Computed values

Within r2SCAN, an added carbon atom in amorphous Ta<sub>4</sub>N<sub>5</sub> (in one cell, at the most stable site, with nearby atoms Ta 2.11, Ta 2.18, Ta 2.22, Ta 2.24, Ta 2.26 Å away) (remark: a most stable site has a host atom moved to another place, and a lower one may have been missed; a learned potential made the glass) is found to have a lowest of the three C vibrational frequencies with host atoms fixed of 457 1/cm, a vibrational wavenumber of C in the frozen host (intermediate of three modes) of 593 1/cm and a highest of the three C vibrational frequencies with host atoms fixed of 694 1/cm.

the transition state for C diffusion into the stepped Rh(211) surface (1.4 C atoms/nm², between its most stable site up to 2.15 Å deep and that 2.15 to 4.3 Å deep) was studied in rev-vdW-DF2, where its lower frequency of the two C modes orthogonal to the reaction coordinate in a rigid host equals 749 1/cm and its upper transverse-mode frequency of carbon in the rigid-lattice approximation equals 819 1/cm.